Simulation summary

NbAlW10 (P-1) was studied in DFT (PBEsol), where its elastic Debye temperature equals 364.2 K.
ordered Ge0.25Si0.75O2 (C2/m) was studied in DFT (PBEsol), where its elastic Debye temperature equals 1023 K.
SrCaIr2Fe2Si4 (C222) was studied in DFT (PBEsol), where its elastic Debye temperature equals 419.9 K.
Within r2SCAN meta-GGA, VGe2 (I4/mmm) is found to have an elastic Debye temperature of 527.3 K.
ordered In0.5Sc0.5N (I-42d) was studied in DFT (PBEsol), where its elastic Debye temperature equals 394.6 K.
Within PET-OMat-S (machine-learned potential), KNa3SiCN4 (Cm) is found to have an elastic Debye temperature of 333.0 K.
MgHfSe3 (R-3) was studied in DFT (PBEsol), where its elastic Debye temperature equals 250.7 K.
Within DFT (PBEsol), Hf2CAl (R3m) is found to have an elastic Debye temperature of 418.3 K.